First-principles data

TiN (100), bare, reaction MoCl5 → MoCl4* + Cl* at a full inhibitor layer of octylphosphonic acid (bound by OctPO3H2 → PC8H18O3* + ½ H2; 5.0 per nm²), lateral cell area: 1.78 nm² | rev-vdW-DF2//r2SCAN+rVV10 (remark: not checked against measurements; an unconfirmed saddle; the adsorbed precursor is ionized, so this holds only at about one per cell) | activation barrier (from the adsorbed state): 1.31 eV
amorphous HfO₂ with adsorbed O-Ru(C₆H₆)(chd·H)* (OH density 6.7 per nm²) from the addition of Ru(C₆H₆)(chd) to O-H* with no gas-phase byproduct, reaction Ru(C6H6)(chd·H)* + H2 → Ru(chd·H)(H2)* + C6H6 (with the co-reactant's H-H bond parted), lateral cell area: 1.19 nm² | HSE06-D3(BJ)//r2SCAN+rVV10 (remark: not checked against measurements; a lower path may exist; a structure isn't fully relaxed; one patch of a glass that a learned potential made; the saddle may be that of another motion) | activation barrier (from the adsorbed state): 1.42 eV | transition-state energy (relative to the separated reactants): 1.27 eV
SiO₂(101) (α-cristobalite, 4.9 surface Cl/nm²), reaction Cl* + Hf(MeCp)2Me(OMe) → Me* + Hf(MeCp)2Cl(OMe) (Hf(MeCp)2Me(OMe) = methoxo(methyl)bis(methylcyclopentadienyl)hafnium), lateral cell area: 1.63 nm² | rev-vdW-DF2//r2SCAN+rVV10 (remark: r2SCAN+rVV10 missed its lab check on barriers; a higher saddle may lie on the way) | activation barrier (from the adsorbed state): 1.06 eV | transition-state energy (relative to the separated reactants): 0.48 eV